CeGdAl2O6 in Imm2 by r²SCAN+U -> ΔH_f -3.67 eV atom⁻¹
Fr5Br4Cl in Immm by r²SCAN+rVV10 -> ΔH_f -1.99 eV atom⁻¹